First-principles data

crystal & symmetry & case & theory & remark & result \\
\hline
intermetallic W5Mo2 & No. 166 & neutral W-on-Mo antisite, 28-atom simulation cell & hybrid DFT (HSE06) & - & density of states within about 0.4 eV of the Fermi level 0.357 states/eV per atom \\
TaNbAl2F10 (tantalum niobium aluminum fluoride) & No. 12 & - & DFT-LDA & doubtful: the cells may differ in a second way, such as a distortion that only some of them made, so their differences needn't come from the stated change & density of states within about 0.4 eV of the Fermi level 0.897 states/eV per atom \\
intermetallic V2CrMn & No. 123 & - & HSE12 & - & density of states within about 0.4 eV of the Fermi level 0.453 states/eV per atom \\
La3Ru & Pnma & Au substituting for Ru, 1 in 8 & TASK & - & density of states within about 0.4 eV of the Fermi level 0.968 states/eV per atom \\
HfVS4 (hafnium vanadium sulfide) & No. 164 & Hf-site Bi, 1/6 substitution & OFR2 & - & density of states within about 0.4 eV of the Fermi level 0.482 states/eV per atom; spin polarisation near the Fermi level 71.51 %; net spin moment of the cell 6.134 μB; largest spin moment on one atom 1.241 μB \\
NbWMo2Si8 (niobium tungsten molybdenum silicide) & No. 123 & - & DFT (PBEsol) & - & density of states within about 0.4 eV of the Fermi level 0.207 states/eV per atom \\
HfGe2 (hafnium germanide) & No. 15 & - & r2SCAN+D3(BJ)-ATM & - & density of states within about 0.4 eV of the Fermi level 0.269 states/eV per atom \\
intermetallic La4In3 & No. 148 & - & hybrid DFT (HSE06) & - & density of states within about 0.4 eV of the Fermi level 0.773 states/eV per atom \\
intermetallic NbPtPd4 & No. 65 & neutral Pt vacancy, 36-atom simulation cell & DFT (r2SCAN) & - & density of states within about 0.4 eV of the Fermi level 0.623 states/eV per atom \\
Hf6CoP2 (hafnium cobalt phosphide) & No. 157 & - & DFT-LDA & - & density of states within about 0.4 eV of the Fermi level 0.728 states/eV per atom \\
intermetallic Mo4Al3 & No. 139 & neutral Mo vacancy (next to 6 Al and 8 Mo), 35-atom simulation cell & r2SCAN-L & - & density of states within about 0.4 eV of the Fermi level 0.595 states/eV per atom \\
intermetallic Ti3Ni2Au3 & No. 189 & Au-site Hg, 1/9 substitution & hybrid DFT (HSE06) & - & density of states within about 0.4 eV of the Fermi level 0.471 states/eV per atom \\
Ta4ZnGaC2 (tantalum zinc gallium carbide) & No. 187 & Ga-site Ge, 1/4 substitution & DFT-LDA & - & density of states within about 0.4 eV of the Fermi level 0.387 states/eV per atom \\
intermetallic Mg4GaSn3 & No. 123 & neutral native Sn interstitial, 32-atom simulation cell & hybrid DFT (HSE06) & doubtful & density of states within about 0.4 eV of the Fermi level 0.381 states/eV per atom \\
intermetallic V2Pt9Zn & No. 123 & neutral Pt vacancy (site 3 of 4), 48-atom simulation cell & r2SCAN+D3(BJ)-ATM & - & density of states within about 0.4 eV of the Fermi level 0.762 states/eV per atom; spin polarisation near the Fermi level 36.38 %; net spin moment of the cell 7.222 μB; largest spin moment on one atom 1.364 μB \\
intermetallic ScPdSn & No. 190 & neutral Pd vacancy (10-fold site), 36-atom simulation cell & AM05 & - & density of states within about 0.4 eV of the Fermi level 0.451 states/eV per atom \\
intermetallic RuPtAl2 & No. 123 & Pt-site Au, 1/8 substitution & r2SCAN+rVV10 & - & density of states within about 0.4 eV of the Fermi level 0.199 states/eV per atom \\
SnGeIn4Se8 & No. 160 & neutral Se vacancy (next to 4 In), 28-atom simulation cell & DFT (PBEsol) & - & density of states within about 0.4 eV of the Fermi level 0.209 states/eV per atom \\
Pt3HfSe6Te2 & No. 156 & - & r2SCAN+rVV10 & - & density of states within about 0.4 eV of the Fermi level 0.251 states/eV per atom \\
Ti3InS6 (titanium indium sulfide) & No. 148 & In-site Sc, 1/4 substitution & GFN1-xTB (tight binding) & - & density of states within about 0.4 eV of the Fermi level 2.143 states/eV per atom \\
intermetallic W2Ir9Pt & No. 123 & neutral Ir vacancy (site 4 of 4), 48-atom simulation cell & r2SCAN+SOC & - & density of states within about 0.4 eV of the Fermi level 0.656 states/eV per atom \\
intermetallic Zr6SnBi2 & No. 157 & neutral Zr vacancy (4-fold site), 27-atom simulation cell & r2SCAN+SOC & - & density of states within about 0.4 eV of the Fermi level 0.624 states/eV per atom \\
intermetallic LaPt2Zn2 & No. 123 & - & r2SCAN+SOC & - & density of states within about 0.4 eV of the Fermi level 0.456 states/eV per atom \\
intermetallic Ag3In5Sn & No. 8 & neutral Ag-on-In antisite (site 3 of 5), 27-atom simulation cell & DFT (r2SCAN) & - & density of states within about 0.4 eV of the Fermi level 0.377 states/eV per atom \\